First-principles data

Task: estimate the RPBE result for the (110) surface of zircon-type ZrSiO₄ (thickness t = 7.0 Å).
Answer: VBM depth below vacuum 7.49 eV

Task: estimate the PBE+D3(BJ) result for a sheet of Ga6TeSe3S2 (space group Cm) (3 layers) (remark: doubtful).
Answer: VBM depth below vacuum 5.69 eV